r²SCAN+rVV10 gives BaRb₂Se₄U (P2/m) a b-axis hole mass mh,b of 0.79 m₀ and a hole effective mass at 8° from the a* axis of 15 m₀.
DFT (r2SCAN) predicts that o-lithium borohydride has a b-axis hole mass mh,b of 1.5 m₀, an effective hole mass along the crystallographic c axis of 3.0 m₀ and an effective hole mass parallel to a of 5.6 m₀.
r²SCAN+rVV10 predicts that AsBiNa₂Te₄ (P2/m) has a b-axis hole mass mh,b of 0.44 m₀, a hole effective mass at 5 degrees from the crystallographic a direction of 0.96 m₀ and a mh at 5° to the (001) plane normal of 2.4 m₀.
r²SCAN+rVV10 gives Ag₂CeFr₂Te₄ (C2/m) a b-axis hole mass mh,b of 0.40 m₀ and an effective hole mass parallel to a of 3.5 m₀.